Calculated properties

[DFT (PBEsol)] Al3 As2 Sb1 in P3m1, +3% shear deformation between [112̄0] and [11̄00] (remark: doubtful): electron band mass = 0.33 m_e
[DFT (LDA)] Cl4 Zr1 in P2/c, -2% uniaxial deformation along [100] (remark: doubtful): electron band mass = 2.99 m_e
[DFT (PBE)] Al2 Ga1 N3 in P3m1, ε_biax = -3% in the (0001) plane: electron band mass = 0.30 m_e
[LAK] La2LuAlO6 in C2/m: electron band mass = 1.03 m_e